First-principles data

Compound, Space group, Theory, Volume per atom [Å³/atom]
LaBiSb4, P21/m, r2SCAN meta-GGA, 32.6